First-principles data

According to DFT (r2SCAN), a (110)-oriented surface of H3 Ni1 Pr1 in Cmcm (spin-restricted) has a γ$_{surf}$ of 1.1 J/m².
At the DFT (r2SCAN) level, a (100)-oriented surface of Rh3 Ti1 in Pm$\bar{3}$m shows a γ$_{surf}$ of 2.6 J/m².
At the r²SCAN+rVV10 level, the (100) surface of demicheleite-(I) (BiSI) in Pnma shows a γ$_{surf}$ of 0.2 J/m².
According to DFT (r2SCAN), a (011)-oriented surface of Os1 Re1 in Pmma has a γ$_{surf}$ of 3.4 J/m².
According to DFT (r2SCAN), a (0001)-oriented surface of Bi2 Na1 Te4 in R$\bar{3}$m has a γ$_{surf}$ of 0.1 J/m².
According to DFT (r2SCAN), a (100)-oriented surface of In1 O1 Sc3 in Pm$\bar{3}$m has a γ$_{surf}$ of 1.2 J/m².
At the DFT (r2SCAN) level, a (110)-oriented surface of Al1 Li1 O2 in I$\bar{4}$2d shows a γ$_{surf}$ of 1.8 J/m².
According to r²SCAN+rVV10, a (001)-oriented surface of H5 Hg2 Zr3 in P4/nmm has a γ$_{surf}$ of 0.8 J/m².
According to r²SCAN+rVV10, the (10-10) surface of NaCoS2 in P-3m1 (no spin) has a γ$_{surf}$ of 0.9 J/m².
At the DFT (r2SCAN) level, a (001)-oriented surface of Cs1 P1 Pt4 in P4/mmm shows a γ$_{surf}$ of 0.3 J/m².
At the r²SCAN+rVV10 level, the (101) surface of ZnSb2O6 in P42/mnm shows a γ$_{surf}$ of 1.7 J/m².
At the r²SCAN+rVV10 level, the (001) surface of BaCaSb in I4/mmm shows a γ$_{surf}$ of 0.4 J/m².
According to DFT (r2SCAN), a (010)-oriented surface of Li2 O12 Ta3 W1 in Cmm2 has a γ$_{surf}$ of 0.6 J/m².
At the DFT-PBE level, the (112) surface of D022 VNi3 in I4/mmm (no spin) shows a γ$_{surf}$ of 2.3 J/m².
At the DFT-PBE level, a (110)-oriented surface of Ge4 La3 Li4 in Immm (alternative termination) shows a γ$_{surf}$ of 1.0 J/m².
According to DFT (r2SCAN), a (10$\bar{1}$1)-oriented surface of Bi1 Pd2 Te1 in P$\bar{6}$m2 has a γ$_{surf}$ of 0.7 J/m².
At the DFT (r2SCAN) level, a (105)-oriented surface of Ba1 Li2 Pd2 in I4/mmm (remark: perhaps lowered by a distortion) shows a γ$_{surf}$ of 0.7 J/m².
At the DFT-PBE level, a (111)-oriented surface of Al1 Li1 Pt2 in Fm$\bar{3}$m shows a γ$_{surf}$ of 1.4 J/m².
At the r²SCAN+rVV10 level, a (111)-oriented surface of H1 Pb1 Pd3 in Pm$\bar{3}$m shows a γ$_{surf}$ of 0.8 J/m².
According to r²SCAN+rVV10, a (100)-oriented surface of B1 Be2 Cs1 S4 in Ima2 (alternative termination) (remark: may be polar) has a γ$_{surf}$ of 0.8 J/m².
According to DFT (r2SCAN), a (110)-oriented surface of La1 Mg1 Pd2 in Fm$\bar{3}$m has a γ$_{surf}$ of 0.7 J/m².
According to r²SCAN+rVV10, the (100) surface of Pb3Sn in Pm-3m has a γ$_{surf}$ of 0.5 J/m².
According to DFT (r2SCAN), a (001)-oriented surface of Cs1 Ge4 Rh4 Sr1 in P4/mmm (alternative termination) has a γ$_{surf}$ of 0.5 J/m².
According to DFT-PBE, a (10$\bar{1}$0)-oriented surface of Bi1 Pd1 in P6$_3$/mmc has a γ$_{surf}$ of 0.6 J/m².